Calculated properties

We ran rev-vdW-DF2 on the (100) surface of SrPtZn [P4/nmm] (4.3 Å film) and found that its electronic DOS in a window of about ±0.2 eV centered on the Fermi energy is 0.344 states/eV per atom. We ran rVV10 on the CuIrBa (100) surface [C2/m, #12] (21.2 Å thick layer) and found that its work function φ is 2.79 eV. When a neutral Ca-on-Rh antisite in Ca2RhN2 [I4/mmm] (25-atom cell) is calculated with PBEsol+DMFT, the highest long-lived on-site d-electron moment in the paramagnetic (PM) phase is 0.298 μ_B and the largest instantaneous d-shell magnetic moment is 1.266 μ_B. We ran r²SCAN on Mn5CuS8 [F-43m, #216] and found that its electronic DOS in a window of about ±0.4 eV centered on the Fermi energy is 0.539 states/eV per atom, its spin polarization near the Fermi level is 41.85 % and its largest local magnetic moment (spin contribution) is 3.759 μ_B.